With MACE-MPA-0+D3(BJ) (machine-learned potential), we obtain for wolframite-type ScTaO₄ an energy difference ΔE with respect to the P4̄m2 phase of -130.7 meV/atom.
Calculations on NiBi₄ (P4/nbm) with PBEsol yield a density of states at the Fermi energy of 0.469 states/eV per atom.
With RPBE, we obtain for CoAgAl (I4mm) (remark: doubtful) a density of states within about 0.2 eV of the Fermi energy of 0.487 states/eV per atom.
Calculations on Zr₂Nb₆C₃N₅ (P3m1) (-1.5% biaxial strain in the (0001) plane) with PBE yield a length of lattice vector a of 3.026 angstrom, a c of 23.13 angstrom, a volumetric mass density of 7.657 g/cc, an average nearest-neighbor distance of 2.252 angstrom, a minimum first-shell distance around Nb of 2.224 angstrom and a longest Nb–X distance (X = first-shell neighbor) of 2.288 angstrom.
Calculations on CoMnSb (I4̄m2) with PBEsol (remark: not the ground state) yield a heat of formation of 0.0 eV per atom.
Calculations on CdSb (Pbca) (-3% biaxial strain in the (010) plane, other dimensions held) with PBE yield a calculated energy band gap of 0.0 eV. Experiment gives unstrained CdSb (orthorhombic, Pbca) a band gap of 0.48 eV.
Calculations on W₃MoSe₂Te₆ (Pm) with optB88-vdW yield a density of states within about 0.4 eV of the Fermi energy of 0.286 states/eV per atom.
Calculations on ordered Ge₀.₂₅Si₀.₇₅O₂ (P2/m) (-0.8% uniaxial strain along [100]) with PBEsol yield a m_e* of 0.46 m₀.